First-principles data

Q: What does DFT (LDA) give for Pd$_5$AgTe [No. 123]?
A: The theoretical band gap is 0.00 eV.

Task: estimate the evGW0@r2SCAN result for Ga$_2$Sc$_2$AlN$_5$ [No. 160] (under 9 GPa).
Answer: theoretical band gap 1.90 eV

Q: What does hybrid DFT (HSE06) give for IrAl7 [Pmmm]?
A: The theoretical band gap is 0.00 eV.

Task: estimate the hybrid DFT (HSE06) result for CsK2TlCl4 [P2/m] (+2.4% biaxial strain in the (001) plane, other dimensions held).
Answer: theoretical band gap 5.11 eV

Q: What does TASK give for CsMgAgS$_2$ [No. 67] ((010)-plane biaxial strain: +3%)?
A: The theoretical band gap is 4.04 eV.

Task: estimate the DD-r2SCANH result for K2ZnCl4 [I4/mmm] (on the lattice of Rb2ZnCl4).
Answer: theoretical band gap 6.86 eV

Task: estimate the hybrid DFT (HSE06) result for K₂AgCuTe₂ [P6̄m2, no. 187].
Answer: theoretical band gap 1.36 eV

Task: estimate the optB86b-vdW result for Li$_2$SnGeSe$_3$S [No. 8] ((100)-plane biaxial strain: -0.8%).
Answer: theoretical band gap 1.51 eV